First-principles data

Crystal, Symmetry, System, Method, Remark, Result
tetragonal AuFe2WN, P4/mmm, -, LAK, not the ground state, DOS within ~0.2 eV of EF 0.615 states/eV per atom; spin polarisation in the vicinity of the Fermi level -58.12 %; maximum local spin moment 3.040 Bohr magnetons
tetragonal WIrO4, I4_1md, +1.6% axial strain in the [100] direction, PBEsol, -, computed E_gap 0.00 eV